N12 gives ordered MoAs0.4P0.6 (space group P-6m2) (in the Ta5As2P3 lattice) a computed band gap of 0.0 eV. PBEsol gives CaNiLiGa (space group R3m) (on the lattice of SrNiLiGa) (remark: doubtful) a mean Fermi velocity of 4.300 10⁵ m/s. r2SCAN gives Ga2Se2Te (space group I41md) (-3% uniaxial strain along [001]) a mean transverse strain of 0.528 %. PBEsol predicts that LiSeSbS (space group Pm) (in the LiSeAsS lattice) (remark: without LO-TO splitting) has a highest zone-center phonon of 331 cm-1.